Calculated properties

Q: What does HSE06 give for a (100)-oriented surface of cupric oxide (CuO) (I4/m, no. 87) (thickness t = 6.8 Å)?
A: The work function is 4.82 eV.
Experiment gives CuO (C2/c) a work function of 5.34 eV (photoemission).

Q: What does PBEsol give for Co1 Ti2 (I4/mmm, no. 139)?
A: The net moment is 0.07 μB per atom.

Q: What does r²SCAN give for the (110) surface of Au5Cu3 (P4/mmm) (6.0 Å film)?
A: The surface energy is 1.24 J/m².

Q: What does HSE06 give for CGeSi3 (Imm2) (remark: doubtful: it includes the strain energy of another functional's geometry)?
A: The energy of formation is 0.19 eV per atom.

Q: What does AM05 give for Se<sub>P</sub> in B4 N3 P1 (Amm2, no. 38) (1-in-8 replacement) (remark: doubtful: it includes the strain energy of another functional's geometry)?
A: The substitution energy is 3.20 eV.

Q: What does PBEsol give for spinel magnesium orthogermanate?
A: The static permittivity is 8.4.

Task: estimate the PBEsol result for a (110)-oriented surface of Ir1 Mg2 Nb1 (F-43m, no. 216) (thickness t = 4.5 Å).
Answer: work function 3.76 eV

Q: What does r²SCAN give for the (110) surface of Sc2CrF8 (C2/m) (5.1 Å film)?
A: The net moment is 0.36 μB per atom.

Q: What does HISS give for a (110)-oriented surface of Ta2 W1 (Cmcm, no. 63) (thickness t = 9.4 Å)?
A: The work function is 3.67 eV.

Task: estimate the r²SCAN+SOC result for a (100)-oriented surface of Ag3 Al4 Zn4 (P-1, no. 2) (thickness t = 14.1 Å).
Answer: work function 4.40 eV

Q: What does HSE06 give for a (010)-oriented surface of Ge1 Si1 Ti1 Zr1 (Pm, no. 6) (thickness t = 12.9 Å)?
A: The density of states within about 0.2 eV of the Fermi level is 0.305 states/eV per atom.

Q: What does HISS+SOC give for a (110)-oriented surface of Bi1 Ga2 In6 (C2/m, no. 12) (thickness t = 8.5 Å) (remark: doubtful: it includes the strain energy of another functional's geometry)?
A: The surface energy is 0.33 J/m².

Q: What does AM05 give for a (100)-oriented surface of As2 Cs1 Na1 Pt1 (Cmcm, no. 63) (thickness t = 13.6 Å) (remark: doubtful: it includes the strain energy of another functional's geometry)?
A: The surface energy is 0.32 J/m².

Q: What does PBEsol give for Cd1 Pd5 (P4/mmm, no. 123)?
A: The volume is 15.2 Å³ per atom.

Task: estimate the PBEsol result for a (001)-oriented surface of Cu2 Y3 Zn4 (C2/m, no. 12) (thickness t = 7.6 Å).
Answer: work function 3.64 eV

Task: estimate the LDA result for a sheet of orthorhombic GeS (Pnma) (1 layer) (remark: doubtful: it includes the strain energy of another functional's geometry).
Answer: energy of formation -0.23 eV per atom

Task: estimate the PBEsol result for a (10-11)-oriented surface of Ag6 Pd7 (R-3m, no. 166) (thickness t = 8.8 Å).
Answer: density of states within about 0.2 eV of the Fermi level 0.705 states/eV per atom

Task: estimate the mBEEF result for W<sub>Si</sub> in magnesium orthosilicate (Mg<sub>2</sub>SiO<sub>4</sub>) (Cmc2<sub>1</sub>, no. 36) (1-in-10 replacement) (remark: doubtful: it includes the strain energy of another functional's geometry).
Answer: substitution energy 4.13 eV

Task: estimate the r²SCAN result for stibnite Sb2S3 (Pnma).
Answer: calculated widest gap near the Fermi level 1.499 eV and calculated gap between filled and empty levels 1.499 eV
In the lab, it shows a band gap of 1.7 eV (orthorhombic, 300 K).

Task: estimate the HSE06 result for a (100)-oriented surface of Fe4 Ga1 Zn1 (C2/m, no. 12) (thickness t = 14.0 Å).
Answer: density of states within about 0.2 eV of the Fermi level 0.250 states/eV per atom, spin polarisation near the Fermi level -8.83 % and largest spin moment on one atom 3.095 μB

Task: estimate the r²SCAN result for Pt<sub>Fe</sub> in Cr6 Fe1 Mn1 (P4/mmm, no. 123) (1-in-4 replacement) (remark: doubtful: the cells may be in different spin or electronic states, so their differences needn't come from the stated change).
Answer: density of states within about 0.4 eV of the Fermi level 0.540 states/eV per atom, spin polarisation near the Fermi level 18.82 % and net spin moment of the cell 8.347 μB

Task: estimate the r²SCAN result for Ga3 Hf4 Si1 Ta4 (P2, no. 3).
Answer: transverse speed of sound in a polycrystal 2.943 km/s and elastic Debye temperature 371.8 K

Q: What does r²SCAN give for Hf2 In2 Mn1 S6 (C2/m, no. 12)?
A: The energy of formation is -1.29 eV per atom.

Q: What does GW (G0W0@r²SCAN) give for Cr2 In3 O12 Sc1 (Amm2, no. 38)?
A: The calculated band gap is 3.69 eV.

Task: estimate the HSE12s result for S4 Sb6 Se2 Te3 (Cm, no. 8).
Answer: calculated band gap 0.62 eV

Q: What does HSE06 give for a (001)-oriented surface of Au1 La1 Pd2 (Pmma, no. 51) (thickness t = 20.5 Å)?
A: The density of states within about 0.2 eV of the Fermi level is 0.292 states/eV per atom.

Task: estimate the HISS result for a neutral Se vacancy (site 1 of 5) in Ga7AlSe5S3 (P3m1) (48-atom cell).
Answer: calculated widest gap near the Fermi level 1.457 eV and calculated gap between filled and empty levels 1.457 eV

Task: estimate the r²SCAN+D4+SOC result for a (010)-oriented surface of Cd1 Hg2 Se5 Zn2 (Imm2, no. 44) (thickness t = 8.3 Å) (remark: doubtful: it includes the strain energy of another functional's geometry).
Answer: surface energy 0.37 J/m²

Task: estimate the PET-OMat-S (machine-learned potential) result for Ge substituting for As in Al2PAs (P-6m2) (1 in 9).
Answer: substitution energy 0.92 eV

Q: What does PBEsol+DMFT give for a (100)-oriented surface of Cr1 Ir1 (Cmmm, no. 65) (thickness t = 5.7 Å)?
A: The largest lasting moment of a d shell in the paramagnet is 3.246 μB and the largest instantaneous moment of a d shell is 3.613 μB.

Q: What does rVV10 give for Pb5 S5 Sn1 Te1 (P3m1, no. 156)?
A: The density of states within about 0.4 eV of the Fermi level is 0.049 states/eV per atom.

Q: What does PBEsol give for Br5 Sn2 Tl1 (Fmmm, no. 69)?
A: The lattice constant a is 11.54 Å, the lattice constant b is 11.54 Å and the lattice constant c is 14.23 Å.